When YNbCoAu in Amm2, no. 38 (uniaxial [001] strain of +1.5%) is calculated with DFT-LDA, the average DOS within approximately ±0.2 eV of the Fermi level is 0.537 states/eV per atom and the average Fermi velocity is 3.432 10⁵ m/s.
When Co₂NiSi₃ in P3̄m1, no. 164 (in the Co₂NiAl₃ lattice) is calculated with LDA (VWN), the average DOS within approximately ±0.2 eV of the Fermi level is 0.561 states/eV per atom.
We ran DFT-LDA on NbV₂Si₆ in C222, no. 21 and found that its average DOS within approximately ±0.2 eV of the Fermi level is 0.493 states/eV per atom.
When Ru₂Pt in C2/m, no. 12 is calculated with DFT (PBE), the average DOS within approximately ±0.2 eV of the Fermi level is 0.950 states/eV per atom.